Calculated properties

At the r²SCAN+rVV10 level, one Co atom on free-standing pristine monolayer 1H-WSe2, at 6% biaxial tension (at its deepest site) shows a distance from the sheet's mid-plane of 0.64 Å, a Bader charge of Co of 0.13 e, a Hirshfeld moment of Co of 1.02 μB, a net spin moment of 1 μB, a shortest Co-W distance of 2.36 Å and a shortest Co-Se distance of 2.37 Å.
At the r²SCAN+rVV10 level, W single atom on pristine 1H-phase MoSe2 monolayer, free-standing (at the first-order saddle point of the penetration path) (remark: the top is a crossing of two electronic states) shows a distance from the sheet's mid-plane of 2.91 Å, a Bader charge of W of 0.70 e, a Hirshfeld moment of W of 2.83 μB, a net spin moment of 4 μB, a shortest W-Se distance of 2.37 Å and a shortest W-Mo distance of 2.91 Å.
At the rev-vdW-DF2 level, one Zn atom on free-standing pristine monolayer 1H-NbS2 (where it lands) (remark: the same calculation in r2SCAN+rVV10 missed its lab check) shows a distance from the sheet's mid-plane of 2.78 Å.
At the r²SCAN+rVV10 level, single Ag atom on freestanding 1H-WS2 monolayer with an S divacancy formed by removing the top and bottom S atoms of one column (at the first-order saddle point of the penetration path) shows a distance from the sheet's mid-plane of 0.00 Å, a Bader charge of Ag of -0.36 e, a Hirshfeld moment of Ag of 0.11 μB, a net spin moment of 1 μB, a shortest Ag-W distance of 2.49 Å and a deformation energy of the sheet of 6.04 eV.